Calculated properties

We ran PET-MAD-S 1.6 (machine-learned potential) on HfZrSi$_{2}$ in P2$_{1}$/c (uniaxial strain ε = +1.5% along [001]) and found that its energy relative to the unstrained cell is 2.478 meV/atom and its uniaxial stress, positive in tension is 3.028 GPa. When monoclinic sodium azide is calculated with DFT (PBEsol), the lowest optical phonon at the zone centre (negative if imaginary) is 122.1 cm⁻¹, the mean electronic relative permittivity is 2.369 and the long-wavelength refractive index (mean over directions) is 1.539. Measurements on NaN3 (R-3m) find an electronic permittivity of 2.2 and a refractive index of 1.52 (along c).